Simulation summary

triclinic cupric tungstate by r2SCAN+U+rVV10 → calculated density 7.87 g/cm³, ΔE vs. competing phases -19 meV per atom; vs expt.: density = 7.5 g/cm³ (298 K)
Ta$_{5}$W$_{2}$ (R$\bar{3}$m) by r2SCAN+rVV10 → calculated density 17.57 g/cm³, ΔE vs. competing phases 5 meV per atom, E$_{coh}$ 8.42 eV atom⁻¹, DOS at the Fermi level 0.93 per eV per atom
Cu2ZnSiSe2S2 (C2) by r2SCAN+rVV10 → calculated density 4.78 g/cm³, ΔE vs. competing phases 8 meV per atom
Cu16Cd8Sn7ReTe16S16 (Fmm2) by r2SCAN+rVV10 → calculated density 5.74 g/cm³, ΔE vs. competing phases 91 meV per atom, E$_{coh}$ 3.41 eV atom⁻¹
TaV$_{5}$C$_{3}$ (C2/m) by DFT (r2SCAN) → calculated density 7.52 g/cm³, ΔE vs. competing phases 109 meV per atom, E$_{coh}$ 6.50 eV atom⁻¹, DOS at the Fermi level 0.65 per eV per atom
Ti$_{2}$PbC MAX phase by DFT (r2SCAN) → calculated density 8.39 g/cm³, ΔE vs. competing phases -33 meV per atom, E$_{coh}$ 5.63 eV atom⁻¹, DOS at the Fermi level 0.51 per eV per atom; vs expt.: density = 8.55 g/cm³ (theoretical density from lattice parameters)
Dy$_{5}$GeSe$_{4}$ (I4/m) by r2SCAN+rVV10 → calculated density 8.42 g/cm³, ΔE vs. competing phases 0 meV per atom, DOS at the Fermi level 0.36 per eV per atom
Pd5SbSe (P4/mmm) by DFT (r2SCAN) → calculated density 10.31 g/cm³, ΔE vs. competing phases 79 meV per atom, E$_{coh}$ 3.94 eV atom⁻¹, DOS at the Fermi level 0.66 per eV per atom